Calculated properties

- non-crystalline In-Zn oxide of metal composition In:Zn = 2:1, O atom (bonded to 2 In and 2 Zn; 2.80 Å from the defect) at an O vacancy holding one H (charge +1; as H on metal; the missing O was bonded to 2 In and 2 Zn; nearest metals Zn at 1.8 Å, Zn at 2.0 Å, In at 2.1 Å, In at 3.0 Å and In at 3.7 Å): LAK on r²SCAN geometries (remark: such values missed their lab check; a learned potential made the glass; includes a lasting rearrangement of the glass; the sign means little, as η is near 1) ¹⁷O quadrupole coupling constant (C_Q) 2.24 MHz
- amorphous oxide with a metal composition of In:Ga:Zn = 1:3:6, O atom (bonded to 1 In, 1 Ga and 1 Zn; 2.91 Å from the defect) at an O vacancy with one H 2.9 Å away (charge -1; as H on metal; the missing O was bonded to 1 Ga and 3 Zn; the metals nearest to the vacant site are Zn at 1.7 Å, Ga at 1.7 Å, Zn at 1.7 Å, Zn at 2.6 Å and Zn at 2.9 Å): r²SCAN (remark: such values missed their lab check; a learned potential made the glass; metals trap two of the electrons, and in HSE06 such forms are almost never as stable as charge +1) ¹⁷O quadrupole coupling constant (C_Q) 4.84 MHz, asymmetry η_Q of the quadrupole coupling tensor 0.46
- non-crystalline In-Ga oxide of metal composition In:Ga = 1:1, O atom (bonded to 2 In and 1 Ga; 2.65 Å from the defect) at an O vacancy holding one H (charge +1; as H on metal; the missing O was bonded to 2 In and 2 Ga; nearest metals Ga at 1.6 Å, In at 2.2 Å, In at 2.3 Å, Ga at 2.6 Å and Ga at 3.6 Å): r²SCAN (remark: such values missed their lab check; a learned potential made the glass) ¹⁷O quadrupole coupling constant (C_Q) 3.85 MHz, asymmetry η_Q of the quadrupole coupling tensor 0.69
- non-crystalline In-Zn oxide of metal composition In:Zn = 5:1, O atom (bonded to 4 In; 2.61 Å from the defect) at an O vacancy (charge +2; the missing O was bonded to 3 In; nearest metals In at 2.3 Å, In at 2.5 Å, In at 2.8 Å, In at 3.2 Å and In at 3.2 Å): LAK on r²SCAN geometries (remark: such values missed their lab check; a learned potential made the glass; the sign means little, as η is near 1) ¹⁷O quadrupole coupling constant (C_Q) -3.20 MHz
- amorphous oxide with a metal composition of In:Ga:Zn = 2:3:1, O atom (bonded to 3 In and 1 Zn; to 3 In without the defect; 3.28 Å from the defect) at interstitial H (charge +1; as a hydroxyl; nearest metals Ga at 2.5 Å, In at 2.6 Å, Zn at 2.7 Å, In at 2.8 Å and Ga at 2.8 Å): r²SCAN (remark: such values missed their lab check; a learned potential made the glass) ¹⁷O quadrupole coupling constant (C_Q) 1.35 MHz, asymmetry η_Q of the quadrupole coupling tensor 0.67
- non-crystalline In-Zn oxide of metal composition In:Zn = 1:3, O atom (bonded to 1 In and 2 Zn; to 2 In and 2 Zn without the defect; 3.05 Å from the defect) at an O vacancy (charge 0; the missing O was bonded to 3 In and 1 Zn; nearest metals In at 1.8 Å, In at 2.0 Å, Zn at 2.5 Å, In at 2.7 Å and In at 3.5 Å): LAK on r²SCAN geometries (remark: such values missed their lab check; a learned potential made the glass; it may ionize in a larger cell) ¹⁷O quadrupole coupling constant (C_Q) -3.98 MHz
- non-crystalline In-Ga oxide of metal composition In:Ga = 3:1, O atom (bonded to 3 In and 1 Ga; 2.78 Å from the defect) at interstitial H (charge +1; as a hydroxyl; nearest metals Ga at 2.4 Å, In at 2.6 Å, In at 2.7 Å, In at 2.9 Å and In at 3.1 Å): r²SCAN (remark: such values missed their lab check; a learned potential made the glass) ¹⁷O quadrupole coupling constant (C_Q) -2.85 MHz, asymmetry η_Q of the quadrupole coupling tensor 0.48
- amorphous In-Ga-Zn oxide (In:Ga:Zn = 3:1:1), O atom (bonded to 1 In and 2 Ga at 1.82 to 2.25 Å), defect-free, quenched sample 7: r²SCAN with semicore states (remark: such values missed their lab check; a learned potential made the glass) ¹⁷O quadrupole coupling constant (C_Q) 3.96 MHz